Calculated properties

BeHg₃SeTe₃ (Amm2), at 3 gigapascals / PET-OMat-S (machine-learned potential) / atomic volume 29 A^3/atom
ScAl3P4S12Se4 (P1) / r2SCAN / threshold energy for strong absorption (10 per micrometer) 3.222 eV / reflectance (589 nm) 20.20 % / refractive index n (λ = 589 nm) 2.633 / imaginary refractive index (589 nm) 0.002 / refractive index n (λ = 193 nm) 2.070 / imaginary refractive index (193 nm) 1.430
CaO₈Sb₄Sr (Cm) / SCAN+rVV10 (remark: doubtful: it includes the strain energy of another functional's geometry) / heat of formation -2.1 eV atom⁻¹
In₃PtSn₂Sr₃ (P6̄2m) / mBEEF / DOS within ~0.2 eV of EF 0.368 states/eV per atom
HfZrGe2O8 (C2/m) / r2SCAN / atomic volume 11 A^3/atom
TaMo2S4 (C2/m), on the lattice of VMo2S4 / SCAN / DOS within ~0.2 eV of EF 0.458 states/eV per atom
ZrNb2Si3Ge3 (C2) / r2SCAN / DOS within ~0.2 eV of EF 0.223 states/eV per atom
Ru2Ir3Co (Amm2) / LDA / DOS within ~0.2 eV of EF 1.087 states/eV per atom / spin polarization ratio near the Fermi energy 0.30 % / maximum atom-resolved spin moment 0.558 μB
Ga₄S₄SeTe (Cm) / rev-vdW-DF2 / computed E_gap 0.0 eV
La₂O₆PtZn (C2/m) / HSE06 (remark: doubtful: it includes the strain energy of another functional's geometry) / relative energy E_rel (reference: P21/c structure) 18.16 meV/atom
AlBiCd₂O₆ (R3) / SevenNet-0 (machine-learned potential) / min. optical phonon freq. at Γ (imag. as negative) 61.34 cm^-1
Ga₄PbSr₂Zn₃ (P4̄m2) / r2SCAN / lattice parameter a 4.438 Å / lattice constant c 11.10 Å / mass per unit volume 6.513 g/cm³ / mean nearest-neighbour distance 2.750 Å / minimum first-shell coordination distance d_min of Sr 3.371 Å / maximum distance from Sr to its first-shell neighbors 4.003 Å
Ag₃La₄Pd (Pmm2) / PBEsol (remark: without LO-TO splitting) / maximum zone-center phonon frequency (no LO-TO splitting) 127 cm^-1
Co₂Ni₂Pt₃ (I4mm), uniaxial strain ∥ [110]: +1.2% / SOGGA / DOS within ~0.2 eV of EF 1.193 states/eV per atom / spin polarization ratio near the Fermi energy -61.97 % / maximum atom-resolved spin moment 1.955 μB
C₂TiZr₂ (Immm) / HSE06 / θD from the mean sound velocity 591.9 K
Nb3VAs4Te4 (C2), at 4 GPa / HSE06 / computed E_gap 0.0 eV
Se₂Ti (P6₃/mmc) / RPA@r2SCAN / ΔE vs. 1T structure 128.3 meV/atom
Br₆SbSnTl (P312), -3.6% biaxial strain in (0001), no Poisson relaxation / HSE06 / computed E_gap 2.4 eV
Al₇Nb₂Ni₂Ta (Cm), at 4 gigapascals / HSE06 / computed E_gap 0.0 eV
BaTl2Se2O8 (R-3m) / r2SCAN (remark: doubtful) / harmonic mean of the directional hole effective masses 2.516 mₑ
Ga₂SeTe (P3̄m1), P3̄m1 atomic arrangement with 17% mixed pairs / MACE-MPA-0+D3(BJ) (machine-learned potential) / atomic volume 27 A^3/atom
C₂Hf₃Pb (P6₃/mmc) / PET-MAD-S 1.6 (machine-learned potential) / atomic volume 16 A^3/atom
monoclinic benzene (C₆H₆), at 1 gigapascals / LDA (remark: doubtful) / harmonic mean of the directional hole effective masses 1.952 mₑ
Br₂GeO₂Sn (P4mm) / PBEsol (remark: doubtful: it includes the strain energy of another functional's geometry) / heat of formation -0.9 eV atom⁻¹